Calculated properties

Formula	Functional	Shortest Ru-Ru distance [Å]
symmetric tilt grain boundary in hcp Ru with tilt axis [1-210] and grain boundary plane (40-45)	DFT (r2SCAN)	2.33